According to HSE12, BaTeI (010) [Immm, No. 71] (thickness t = 16.2 Å) has an ionization potential (IP) of 5.39 eV.

At the r2SCAN+SOC level, Hf2CuGe2 (001) [C2/m, No. 12] (thickness t = 8.6 Å) shows a workfunction of 3.91 eV.

At the GGA-PBEsol level, MoCu (110) [P4/mmm, No. 123] (thickness t = 5.4 Å) shows a density of states within about 0.2 eV of the Fermi energy of 1.469 states/eV per atom.

At the WC level, Re substituting for Pd in Pd [Fm-3m] (12.5% Re) (remark: doubtful) shows a total spin magnetic moment of the cell of 0.002 μ_B.

At the HSE level, V substituting for Cu in delafossite LaCuO2 [R-3m] (1 in 8) (remark: doubtful: differences from other cells or methods may come from unequal k-meshes, smearings or other settings) shows a max. atomic spin moment ms of 1.504 μ_B.

At the GGA-PBEsol level, ZnSnAsSb (010) [Cc, No. 9] (thickness t = 12.9 Å) shows a surface energy σ of 0.57 J m⁻².

At the r2SCAN+rVV10 level, La2Ni4GaSi3 [P-4m2, No. 115] shows a density of states within about 0.4 eV of the Fermi energy of 0.662 states/eV per atom.

At the r²SCAN level, NbW3Mo2 (110) [Imma, No. 74] (thickness t = 6.1 Å) shows a ⟨dNN⟩ of 2.617 Å, an extent of the slab's atomic coordinates along the surface normal of 5.029 Å and a minimum interatomic distance of 2.519 Å.

At the LDA (VWN) level, an atomically thin sheet of ordered W0.5Mo0.5Te0.5SSe0.5 (remark: doubtful: it includes the strain energy of another functional's geometry) shows an E_mix (reference: WMoS3Se and WMoTe3Se sheets of the same type) of 26.96 meV atom⁻¹.

At the HSE level, ordered In0.4Al0.6P0.6Sb0.4 (11-20) [R3m, No. 160] (thickness t = 8.3 Å) shows an EA of 3.84 eV.

At the GGA-PBEsol level, a Te dopant on a Se site (site 2 of 2) in Ag2CdSnSSe3 [Cm, No. 8] (1 out of 12) shows a substitution energy of 0.37 eV.

According to GGA-PBEsol, LuScNb2Si2 [P4mm, No. 99] has a theoretical Eg of 0.00 eV.

At the r²SCAN level, Ru5Pt (11-20) [P-6m2, No. 187] (thickness t = 8.1 Å) shows a workfunction of 4.61 eV.

According to HSE, Heusler GdCu2In (110) (thickness t = 9.3 Å) has a net magnetization of 1.87 μB per atom.

At the DFT-LDA level, MnAuCuAl (110) [F-43m, No. 216] (thickness t = 4.3 Å) shows a density of states within about 0.2 eV of the Fermi energy of 0.524 states/eV per atom and a max. atomic spin moment ms of 4.003 μ_B.

At the optB88-vdW level, a neutral Li interstitial in SnSi4Ge5 [R3m] (30-atom cell, from the pure elements) (remark: doubtful: it includes the strain energy of another functional's geometry) shows a formation enthalpy of 0.45 eV.

At the r2SCAN+SOC level, a neutral Mo-on-W antisite defect in ordered W0.25Mo0.75 [Pm-3n, No. 223] (32 atoms per supercell) shows a density of states within about 0.4 eV of the Fermi energy of 0.551 states/eV per atom.

According to rev-vdW-DF2, Ca3SnGe5P6 [Cm] has a density of states within about 0.4 eV of the Fermi energy of 0.107 states/eV per atom and a CaGe2P2–CaSn2P2 mixing energy (R-3m endmembers as reference) of 5.081 meV atom⁻¹.

According to PET-OMat-S (machine-learned potential), CuTa2O6 [P-1, No. 2] has a Debye temperature derived from elastic moduli of 382.8 K.

According to r2SCAN+D3(BJ)-ATM+SOC, the (10-10) surface of KSrSb [P63/mmc] (20.0 Å film) has a workfunction of 3.61 eV.

According to HSE, Ga12Al9Ge2P19 [P1, No. 1] (middle dopant–dopant configuration) (remark: doubtful: it includes the strain energy of another functional's geometry) has a pair association energy (negative favors association) of 0.118 eV.

According to PET-OMat-S (machine-learned potential), Ta6RhPt5 (001) [Immm, No. 71] (thickness t = 17.8 Å) has a surface energy σ of 2.45 J m⁻².

At the optPBE-vdW level, a neutral Nb vacancy (site 2 of 7) in Nb13W3 [Amm2] (32-atom cell) shows a density of states within about 0.4 eV of the Fermi energy of 1.133 states/eV per atom.

According to HSE, WNi3Zn2 (110) [P4/mmm, No. 123] (thickness t = 5.6 Å) has a workfunction of 4.40 eV.